Calculated properties

r2SCAN gives Ni₂YBaP₂ (No. 164) a CIELAB lightness L* of 69, an a* coordinate in CIELAB color space of 11, a CIE b* of 11 and a colour coordinate C* (CIELAB) of 15. r2SCAN gives Pt₅RuHf₂ (No. 55) a CIELAB lightness L* of 77, an a* coordinate in CIELAB color space of -1, a CIE b* of -2 and a colour coordinate C* (CIELAB) of 2. r2SCAN gives Sr3Rh7P2 (R-3m) a CIELAB lightness L* of 78, an a* coordinate in CIELAB color space of 7, a CIE b* of 4 and a colour coordinate C* (CIELAB) of 8. r2SCAN gives PtNi₂Si (No. 140) a CIELAB lightness L* of 82, an a* coordinate in CIELAB color space of -1, a CIE b* of 6 and a colour coordinate C* (CIELAB) of 6. r2SCAN predicts that AlCuAu₂ (No. 225) has a CIELAB lightness L* of 79, an a* coordinate in CIELAB color space of 10, a CIE b* of 1 and a colour coordinate C* (CIELAB) of 10. r2SCAN gives Ca4AsP2 (I-42d) a CIELAB lightness L* of 52, an a* coordinate in CIELAB color space of -1, a CIE b* of -19 and a colour coordinate C* (CIELAB) of 19. r2SCAN+rVV10 predicts that Y₅Te₄S (No. 139) has a CIELAB lightness L* of 59, an a* coordinate in CIELAB color space of 15, a CIE b* of 12 and a colour coordinate C* (CIELAB) of 19. r2SCAN predicts that LuPtSi (Pnma) has a CIELAB lightness L* of 72, an a* coordinate in CIELAB color space of -2, a CIE b* of 4 and a colour coordinate C* (CIELAB) of 5. r2SCAN predicts that RuLaSi₂ (No. 11) has a CIELAB lightness L* of 73, an a* coordinate in CIELAB color space of 0.00, a CIE b* of 1 and a colour coordinate C* (CIELAB) of 1. r2SCAN predicts that Sc3Rh5Pd2P2 (I4/mmm) has a CIELAB lightness L* of 79, an a* coordinate in CIELAB color space of -1, a CIE b* of 4 and a colour coordinate C* (CIELAB) of 4. r2SCAN predicts that NpSi (No. 63) has a CIELAB lightness L* of 73, an a* coordinate in CIELAB color space of 0.00, a CIE b* of -1 and a colour coordinate C* (CIELAB) of 1. r2SCAN predicts that GaZn₂Pt₃ (No. 164) has a CIELAB lightness L* of 76, an a* coordinate in CIELAB color space of 6, a CIE b* of 13 and a colour coordinate C* (CIELAB) of 15. r2SCAN predicts that Ru₂ZrSc (No. 225) has a CIELAB lightness L* of 75, an a* coordinate in CIELAB color space of 1, a CIE b* of 4 and a colour coordinate C* (CIELAB) of 4. r2SCAN predicts that ScNiSi3 (Cmmm) has a CIELAB lightness L* of 77, an a* coordinate in CIELAB color space of 0.00, a CIE b* of 0.00 and a colour coordinate C* (CIELAB) of 0.00. r2SCAN predicts that Sr2Pt5Au5 (Pmmm) has a CIELAB lightness L* of 80, an a* coordinate in CIELAB color space of 1, a CIE b* of 3 and a colour coordinate C* (CIELAB) of 3. r2SCAN predicts that RuMo₂Nb₃ (No. 123) has a CIELAB lightness L* of 84, an a* coordinate in CIELAB color space of -2, a CIE b* of 6 and a colour coordinate C* (CIELAB) of 6.